DFT results

HSE06@PBE predicts that the (110) surface of zinc-blende InP (F-43m) (8.4 Å film) has a calculated smallest direct gap of 1.839 eV. Measurements on bulk InP (F-43m) find a band gap of 1.35 eV (300 K).